Computed values

When Sn3SiO8 in Immm is calculated with r2SCAN (remark: without LO-TO splitting), the top optical phonon is 829 cm-1.
When rhombohedral As1 In1 Se1 Zn1 in R3m is calculated with PET-OMat-S (machine-learned potential), the elastic constant C44 is 21.39 GPa, the Poisson's ratio (Hill average) is 0.290, the longitudinal speed of sound in a polycrystal is 3.988 km/s, the transverse speed of sound in a polycrystal is 2.168 km/s and the elastic Debye temperature is 240.4 K.
When monoclinic Br1 Cs1 Hg1 I2 in P21/m is calculated with PBEsol, the computed band gap is 1.96 eV.
When tetragonal Sn4S5 (tin sulfide) in I4/m is calculated with vdW-DF3-opt2, the energy of formation is -0.51 eV/atom.